First-principles data

Co₂Ni₂AlIn₃ [I4mm] | DFT-r2SCAN (remark: doubtful: it includes the strain energy of another functional's geometry) | mixing energy relative to CoNiIn₂ and CoNiAl₂ in the P4/mmm structure: 43.94 meV per atom
α-cristobalite SiO2 [P41212], Sb substituting for Si, 12.5% Sb | MS2 | net spin magnetic moment per cell: 1 μB | largest local spin magnetic moment μ_spin: 0.224 μB
NbWSe₂Te₂ [P-6m2] | vdW-DF-cx (remark: doubtful) | near-Fermi-level density of states (DOS, window half-width ≈ 0.4 eV): 0.504 states/eV per atom
GeSi3 [P3m1], (11-20) surface, 3.8 Å film, hydrogen-capped | DFT-PBE | conduction band minimum below the vacuum level: 2.55 eV
A-type Y₂O₃, (0001)-oriented surface, 17.7 Å thick layer | DFT-PBE | conduction band minimum below the vacuum level: 2.11 eV [observed: Y2O3 (Ia-3): electron affinity = 1.84 eV]
SnGe₂SeTe₂ [P3m1], Sb on the Ge site (3-fold site), substituted fraction x = 1/8 | DFT-PBE (remark: doubtful) | substitution energy: 0.65 eV
Ni [Fm-3m], (110) surface, 9.8 Å film | DFT-PBEsol | electronic density of states at the Fermi level N(EF): 1.714 states/eV per atom | spin polarisation near the Fermi level: -81.90 % | largest local spin magnetic moment μ_spin: 0.778 μB
Ti₄CN₃ [Pm-3m], Nb on the Ti site (next to 6 N), doped with 25% niobium | DFT (LDA) | near-Fermi-level density of states (DOS, window half-width ≈ 0.4 eV): 0.370 states/eV per atom
MnVFe₂Co₂Si₂ [P-4m2] | DFT-PBE | magnetic moment per atom: 0.75 Bohr magnetons per atom
WGeSi [I4mm], (100) surface, 4.9 Å film | DFT-PBE | surface energy per unit area: 2.04 J m⁻²
Ge₂BiSb₃Te₈ [Pm], sheet, 1 monolayer | HSE06@PBE (remark: doubtful) | ionization potential: 5.32 eV
body-centered cubic Ta, (110)-oriented surface, 4.6 Å thick layer | optB88-vdW (remark: doubtful: it includes the strain energy of another functional's geometry) | surface energy per unit area: 2.56 J m⁻² [observed: Ta (Im-3m): mean surface energy = 2.5 J/m² (solid at melting point)]
Zn₂Zr₄NiPdIn₂ [Amm2] | SevenNet-l3i5 (machine-learned potential) (remark: doubtful: it relaxed to a cell whose proportions differ from the given one's by over 8%) | elastic-constant Debye temperature TD: 213.0 K
pyrite FeS₂ [Pa-3] | DFT-PBE | ΔHf: -0.52 eV per atom [observed: formation enthalpy = -0.5925 eV/atom (pyrite, 298.15 K)]
TaMnFe4 [P63mc], Hf substituting for Ta, 16.7% Hf | revPBE | near-Fermi-level density of states (DOS, window half-width ≈ 0.4 eV): 0.987 states/eV per atom | spin polarisation near the Fermi level: 3.50 % | net spin magnetic moment per cell: 56.86 μB | largest local spin magnetic moment μ_spin: 3.214 μB
Hg₄Te₃Se [P-43m], Sb on the Se site, substituted fraction x = 1/4 | rSCAN (remark: doubtful: it includes the strain energy of another functional's geometry) | substitution energy: 0.89 eV